DFT results

NbRuSb half-Heusler | r2SCAN meta-GGA | ΔEf: -0.53 eV/atom
CeTaC2 [Pnma] | DFT (PBEsol) | ΔEf: -0.45 eV/atom
silicon containing 10^16 indium atoms per cm³ and grown at 1200 °C | HSE (25% exact exchange in Si, 33% in Ge) | acceptor depth: 0.131 eV
LiMgFe4P4 [P-3m1] | r2SCAN meta-GGA | ρ: 3.98 g/cm3 | energy relative to competing phases: 152 meV/atom | cohesion energy: 3.95 eV/atom | density of states at the Fermi level: 0.36 per eV per atom
Y2Os intermetallic [I4/mcm, #140] | DFT (PBE) | ΔEf: -0.21 eV/atom
KScSeS [P3m1] | r²SCAN+rVV10 | calculated band gap: 1.83 eV
Si: the Si(001) surface with 2 C and 1 O added, structure bc565f | r2SCAN meta-GGA | total energy change from the initial state: -2.78 eV
Ca3NdNi4 intermetallic [R-3m, #166] | r2SCAN meta-GGA (remark: 4f levels left out) | calculated band gap: 0.00 eV